MS2 gives AuCu (space group Pmmn) a density of states N(E) averaged over approximately E$_F$ ± 0.2 eV of 0.271 states/eV per atom and a Fermi-surface average of v$_F$ of 10.55 10⁵ m/s.
RPBE gives the (100) surface of BaAl4 (space group I4/mmm) (9.2 Å film) (remark: doubtful) a density of states N(E) averaged over approximately E$_F$ ± 0.2 eV of 0.481 states/eV per atom.
DFT-PBE predicts that HfTi$_2$N$_3$(10$\bar{1}$0) surface (space group P$\bar{3}$m1) (thickness t = 8.0 Å) has a density of states N(E) averaged over approximately E$_F$ ± 0.2 eV of 0.515 states/eV per atom.
DFT-PBEsol predicts that TaMo$_2$SbN$_2$(110) surface (space group P4mm) (thickness t = 4.4 Å) has a density of states N(E) averaged over approximately E$_F$ ± 0.2 eV of 0.732 states/eV per atom.
optB88-vdW predicts that Ni$_2$AgSn (space group Fm$\bar{3}$m) has a density of states N(E) averaged over approximately E$_F$ ± 0.2 eV of 0.546 states/eV per atom and a Fermi-surface average of v$_F$ of 6.337 10⁵ m/s.
DFT (LDA) predicts that the (0001) surface of Mn3Ga (space group P63/mmc) (4.0 Å film) has a density of states N(E) averaged over approximately E$_F$ ± 0.2 eV of 1.172 states/eV per atom, a spin polarization ratio near the Fermi energy of 25.42 % and a largest atomic spin magnetic moment of 0.246 μ_B.
revPBE gives 3C-elemental silver(111) surface (thickness t = 7.2 Å) a density of states N(E) averaged over approximately E$_F$ ± 0.2 eV of 0.300 states/eV per atom.
DFT (r2SCAN) gives TiTaCN(11$\bar{2}$0) surface (space group R3m) (thickness t = 7.7 Å) a density of states N(E) averaged over approximately E$_F$ ± 0.2 eV of 0.379 states/eV per atom.
DFT (LDA) gives the (110) surface of WMo4 (space group I4/m) (4.9 Å film) a density of states N(E) averaged over approximately E$_F$ ± 0.2 eV of 1.049 states/eV per atom.
DFT (LDA) gives NbWMo (space group Fmm2) a density of states N(E) averaged over approximately E$_F$ ± 0.2 eV of 0.497 states/eV per atom and a Fermi-surface average of v$_F$ of 7.890 10⁵ m/s.
DFT-PBE predicts that Rh$_3$Si$_2$ (space group P$\bar{3}$m1) has a density of states N(E) averaged over approximately E$_F$ ± 0.2 eV of 0.240 states/eV per atom.
DFT-PBEsol predicts that the (111) facet of auricupride (AuCu$_3$) (thickness t = 8.6 Å) has a density of states N(E) averaged over approximately E$_F$ ± 0.2 eV of 0.296 states/eV per atom.
DFT-PBEsol gives Mn$_2$Fe$_2$Co(110) surface (space group C2/m) (thickness t = 11.1 Å) a density of states N(E) averaged over approximately E$_F$ ± 0.2 eV of 1.417 states/eV per atom, a spin polarization ratio near the Fermi energy of 15.13 % and a largest atomic spin magnetic moment of 2.475 μ_B.
DFT-PBEsol predicts that Ti$_2$WSi$_6$(001) surface (space group C222) (thickness t = 12.9 Å) has a density of states N(E) averaged over approximately E$_F$ ± 0.2 eV of 0.612 states/eV per atom.
DFT-PBEsol predicts that cadmium silicon phosphide (CdSiP$_2$) (space group R3m) has a density of states N(E) averaged over approximately E$_F$ ± 0.2 eV of 0.287 states/eV per atom and a Fermi-surface average of v$_F$ of 3.660 10⁵ m/s.
r2SCAN+rVV10 gives NbSiC$_2$ (space group P6$_3$mc) a density of states N(E) averaged over approximately E$_F$ ± 0.2 eV of 0.385 states/eV per atom.